r2SCAN+rVV10 shifted to the HSE06 gap gives tetragonal UFr₄S₅ [I4] a n_⊥c (λ = 589 nm) of 2.35 and a refractive index at 589 nm for light polarized along c of 2.17.
r2SCAN shifted to the HSE06 gap + SOC predicts that YbZrSi2O7 [C2] has a real part of the refractive index for E ∥ b at 589 nm of 2.99, a refractive index at 589 nm nearly normal to the ab plane of 1.86 and a refractive index for 589 nm light polarised at an angle of 8° to the a-axis of 2.94.
r2SCAN shifted to the HSE06 gap gives monoclinic K₂WO₄ (dipotassium tungstate) [C2/m] a refractive index at 589 nm nearly normal to the ab plane of 1.72, a real part of the refractive index for E ∥ b at 589 nm of 1.73 and a refractive index for 589 nm light polarised at an angle of 10° to the a-axis of 1.74.
r2SCAN shifted to the HSE06 gap gives Ta9VO25 [I-4] a n_⊥c (λ = 589 nm) of 2.19 and a refractive index at 589 nm for light polarized along c of 2.10.
r2SCAN shifted to the HSE06 gap gives KNdW2O8 [C2/m] a RI (λ = 589 nm, ⊥ ab plane) of 2.06, a real part of the refractive index for E ∥ b at 589 nm of 2.07 and an index of refraction for a-polarized light (589 nm) of 2.08. Experimentally, KNdW2O8 (C2/c) has a refractive index of 1.857 (at 589 nm).
r2SCAN shifted to the HSE06 gap + SOC gives rhombohedral PbZrO₃ (PZO) [R-3c] a n_⊥c (λ = 589 nm) of 2.55 and a refractive index at 589 nm for light polarized along c of 2.51. In experiments on PbZrO3 (Pbam), the refractive index is 2.18 (at 589 nm, middle principal value) and the refractive index is 2.2 (at 589 nm, greatest principal value).
r2SCAN+U shifted to the HSE06 gap predicts that monoclinic MoSn₂Sr₃O₉ [C2/m] has a refractive index for 589 nm light polarised at an angle of 26° to the a-axis of 2.04, a refractive index at 27° from [001] at a wavelength of 589 nm of 2.11 and a real part of the refractive index for E ∥ b at 589 nm of 2.11.
r2SCAN shifted to the HSE06 gap predicts that K2Zn(NH2)4 [P21/c] has a refractive index for 589 nm light polarised at an angle of 5° to the a-axis of 1.64, a real part of the refractive index for E ∥ b at 589 nm of 1.67 and a refractive index at 589 nm nearly normal to the ab plane of 1.68.
r2SCAN+rVV10 shifted to the HSE06 gap predicts that monoclinic NpSc₂K₂Se₆ [C2/m] has a RI (λ = 589 nm, ⊥ ab plane) of 2.30, a real part of the refractive index for E ∥ b at 589 nm of 2.68 and an index of refraction for a-polarized light (589 nm) of 2.69.
r2SCAN+rVV10 shifted to the HSE06 gap gives Tl2UGeTe4 [P2/m] a real part of the refractive index for E ∥ b at 589 nm of 3.35, a refractive index at 589 nm nearly normal to the ab plane of 4.25 and a refractive index for 589 nm light polarised at an angle of 9° to the a-axis of 4.44.
r2SCAN+rVV10 shifted to the HSE06 gap predicts that monoclinic Ga₃AsTeSe₂ [Cm] has a refractive index for 589 nm light polarised at an angle of 25° to the a-axis of 3.29, a refractive index at 16° from [001] at a wavelength of 589 nm of 3.30 and a real part of the refractive index for E ∥ b at 589 nm of 3.34.
r2SCAN shifted to the HSE06 gap predicts that monoclinic ScAc₂ErO₆ [P2₁/c] has a RI (λ = 589 nm, ⊥ ab plane) of 2.02, a real part of the refractive index for E ∥ b at 589 nm of 2.03 and an index of refraction for a-polarized light (589 nm) of 2.04.
r2SCAN shifted to the HSE06 gap predicts that rhombohedral CeNa₂TeO₆ [R-3] has a n_⊥c (λ = 589 nm) of 1.99 and a refractive index at 589 nm for light polarized along c of 1.97.
r2SCAN+rVV10 shifted to the HSE06 gap predicts that orthorhombic BaLiK₂Br₅ [Cmc2₁] has an index of refraction for a-polarized light (589 nm) of 1.79, a real part of the refractive index for E ∥ b at 589 nm of 1.79 and a refractive index at 589 nm for light polarized along c of 1.77.
r2SCAN+rVV10 shifted to the HSE06 gap gives orthorhombic C₈H₅NOS₂ [Pna2₁] an index of refraction for a-polarized light (589 nm) of 2.14, a real part of the refractive index for E ∥ b at 589 nm of 2.07 and a refractive index at 589 nm for light polarized along c of 2.00.
r2SCAN shifted to the HSE06 gap predicts that monoclinic Ge₂P₂S₆ [P2₁/c] has a real part of the refractive index for E ∥ b at 589 nm of 2.73, a refractive index at 589 nm nearly normal to the ab plane of 2.77 and a refractive index for 589 nm light polarised at an angle of 8° to the a-axis of 2.91.
r2SCAN shifted to the HSE06 gap predicts that rhombohedral Fr₃B₁₂H₁₂Br [R-3m] has a n_⊥c (λ = 589 nm) of 1.80 and a refractive index at 589 nm for light polarized along c of 1.79.
r2SCAN+rVV10 shifted to the HSE06 gap predicts that Na3Nd2ErTe6 [C2/m] has a RI (λ = 589 nm, ⊥ ab plane) of 2.78, a real part of the refractive index for E ∥ b at 589 nm of 3.11 and an index of refraction for a-polarized light (589 nm) of 3.12.
r2SCAN+rVV10 shifted to the HSE06 gap predicts that monoclinic YLa₂Na₃Se₆ [C2/m] has a refractive index at 36° from [001] at a wavelength of 589 nm of 2.41, a real part of the refractive index for E ∥ b at 589 nm of 2.57 and a refractive index for 589 nm light polarised at an angle of 48° to the a-axis of 2.58.
r2SCAN+rVV10 shifted to the HSE06 gap gives tetragonal Cs₂PoI₄ [I4/mmm] a n_⊥c (λ = 589 nm) of 2.42 and a refractive index at 589 nm for light polarized along c of 1.80.
r2SCAN shifted to the HSE06 gap + SOC predicts that monoclinic FrBiC₂O₆ [C2/c] has a refractive index at 14° from [001] at a wavelength of 589 nm of 1.77, a real part of the refractive index for E ∥ b at 589 nm of 1.81 and a refractive index for 589 nm light polarised at an angle of 35° to the a-axis of 1.87.
r2SCAN+rVV10 shifted to the HSE06 gap predicts that RbSrVSe4 [P21/m] has a refractive index at 44° from [001] at a wavelength of 589 nm of 2.78, a refractive index for 589 nm light polarised at an angle of 25° to the a-axis of 3.11 and a real part of the refractive index for E ∥ b at 589 nm of 3.36.
r2SCAN shifted to the HSE06 gap gives orthorhombic KPO₂F₂ (potassium difluorophosphate) [Pnma] an index of refraction for a-polarized light (589 nm) of 1.43, a real part of the refractive index for E ∥ b at 589 nm of 1.48 and a refractive index at 589 nm for light polarized along c of 1.44.
r2SCAN shifted to the HSE06 gap predicts that monoclinic CuCaGe₂O₆ [C2/c] has a refractive index at 24° from [001] at a wavelength of 589 nm of 1.80, a real part of the refractive index for E ∥ b at 589 nm of 1.80 and a refractive index for 589 nm light polarised at an angle of 41° to the a-axis of 1.86.